Crystal; Method; Distance to the nearest Hf atom (at the easiest hop's saddle) [Å]; Height above the clean surface's outermost atom (at the easiest hop's saddle) [Å]; Magnitude of its Hirshfeld spin moment (at the easiest hop's saddle) [μB]
Cr_1 on Hf(0001); GGA-PBEsol; 2.64; 2.00; 3.78